DFT results

| Crystal | Space group | Theory | Result |
|---|---|---|---|
| Sc₄C₂AsS | P6̄m2 | r2SCAN | hyperbolic window width 0.59 eV; mean imaginary part of the interband dielectric function from 800 to 2500 nm 6.6 |
| NiCu12Au3 | P4/mmm | r2SCAN | ratio of absorption cross-section to particle volume for a small sphere suspended in water at wavelengths of 400 to 700 nm 24 μm²/μm³; ratio of absorption cross-section to particle volume for a small sphere suspended in water at wavelengths of 700 to 1350 nm 2.6 μm²/μm³ |
| PrCr2Si2C | P4/mmm | r2SCAN | ΔHf -0.41 eV atom⁻¹ |
| La2PdZn4Ga3 | P-4m2 | r2SCAN | La 5d partial density of states at the Fermi level per eV per La atom 0.77; La 4f partial density of states at the Fermi level per eV per La atom 0.089; Pd 4d partial density of states at the Fermi level per eV per Pd atom 0.20; Zn 3d partial density of states at the Fermi level per eV per Zn atom 0.013; Ga 4s partial density of states at the Fermi level per eV per Ga atom 0.029; Ga 4p partial density of states at the Fermi level per eV per Ga atom 0.37 |